According to r2SCAN on r2SCAN+rVV10 geometries, a free-standing (100) film of 6 cation layers cut from polar orthorhombic (Pca21) HfO2 (polar axis c, with 2 NH3 taken up on each face per 25 Å² cell) (remark: not checked against measurements; it may have no barrier to the lower form; only metastable) has a surface energy γ (mean of both faces, relative to the crystal and free NH3 at 0 K) of 0.60 J/m2, a relative energy (references: bulk monoclinic P21/c and free NH₃, 0 K) of 220.1 meV per cation and a total-energy change on adsorption per NH₃ added to the pristine slab (negative if stabilizing) of -0.866 eV.

According to one-shot HSE06 on r2SCAN+rVV10 orbitals and geometries, an isolated slab with 5 metal-atom layers built from bulk P21/c ZrO₂ in the (111) orientation (1×2 in-plane supercell, unpassivated) (remark: not checked against measurements) has a surface energy γ (mean of both faces) of 1.24 J/m2 and an E_rel (reference: bulk monoclinic P21/c) of 383.0 meV per cation.